Simulation summary

K2GeH6(111) surface (Fm-3m) | DFT-r2SCAN | surface energy 0.16 J/m²
nickel aluminate (R-3m) | r2SCAN+U+rVV10 (remark: the magnetic order is undecided) | magnetic moment 0.29 μB per atom
Ba3NiO5 (I4/mcm) | DFT-r2SCAN | largest atomic moment 1.93 μB | magnetisation 0.30 T | size of the spin polarisation at Fermi level 100 % | lead of parallel spins over the best other order 7 meV per magnetic atom
Fe3Co3Ga2(112) surface (Pmmm) | DFT-r2SCAN | surface energy 2.03 J/m²
Al12O17 (P63/mmc) | DFT-HSE06 | formation energy -2.97 eV per atom
KNiAl2(PO4)3·2H2O (C2/c) | r2SCAN+U | calculated least direct gap 4.80 eV
KNi2O4 (P21/m) | r2SCAN+U (remark: the magnetic order is undecided) | magnetic moment 0.14 μB per atom
MgFe3Cu2Al4 (P4/mmm) | rev-vdW-DF2 (remark: the magnetic order is undecided) | largest atomic moment 0.89 μB | magnetisation 0.13 T | size of the spin polarisation at Fermi level 56 % | lead of parallel spins over the best other order 2 meV per magnetic atom
Al2Mo4O9 (P-3c1) | r2SCAN+U | density 6.00 g/cm³ | energy above competing phases 32 meV/atom
InS (P63/mmc) | r2SCAN+rVV10 | density 4.61 g/cm³ | cohesive energy 3.55 eV/atom; vs measured: InS (Pnnm): density 5.18 g/cm³
PtWCl6 (P-1) | r2SCAN+rVV10 | density 5.14 g/cm³ | energy above competing phases 86 meV/atom | cohesive energy 3.69 eV/atom
MoNi2Cu (I4/mmm) | DFT-r2SCAN | volume 11.9 Å³ per atom